Y6As2PS3 (P-1), v_Y⁰ (next to 3 As and 3 S), 36-atom cell, from the pure elements by r2SCAN+SOC (remark: doubtful: it includes the strain energy of another functional's geometry) → defect formation enthalpy ΔH_f 2.7 eV
Mg3CdHgSeTe4 (Cm) by HSE06 → heat of formation -0.8 eV atom⁻¹
Ga5Al7 (C2/m), (100) face, 6.6 Å film by r²SCAN → specific surface energy 0.7 J/m²
Mg9In2Sn (P4/mmm), N_i⁰, 24-atom cell, from the pure elements by HSE06 (remark: doubtful: it includes the strain energy of another functional's geometry) → defect formation enthalpy ΔH_f -1.6 eV
TaNbW4 (P-3m1) by r2SCAN+SOC (remark: doubtful: it includes the strain energy of another functional's geometry) → heat of formation -0.1 eV atom⁻¹
Ni2Ga2Al, slab model of the (11-20) surface, about 8 Å thick (on the ordered crystal's own axes), with In for the outermost Al by HISS → calculated electronic band gap 0.0 eV
InAlGaBP4 (Pm) by HSE06 → VRH shear modulus G 55.05 GPa, E_Hill 135.3 GPa, mixing energy relative to InAl2BP4 and InGa2BP4 in the Amm2 structure 0.132 meV per atom, Hill-averaged Poisson ratio 0.229, empirical-model Hv 8.313 GPa, speed of sound (longitudinal, polycrystalline) 6.479 km/s
Ba2SrV3O9 (P-3m1) by r²SCAN → ρ_calc 6.127 g/cc, avg. NN distance r_NN 2.110 Å, unit-cell edge length a 5.524 Å, cell length c 6.759 Å, mean bond length at the Ba site for 12-fold coordination 2.769 Å, mean bond length at the Sr site for 12-fold coordination 2.746 Å